Calculated properties

When C on O's site next to a vacancy of O in HfZrO4 (space group Pc) (polar orthorhombic phase, Hf and Zr in alternate (001) planes, charge +2, at a 3-fold site of O, C1 symmetry) is calculated with DFT-r2SCAN, the C-O bond distance at the defect site is 1.567 angstrom and the net spin magnetic moment is 0 Bohr magnetons.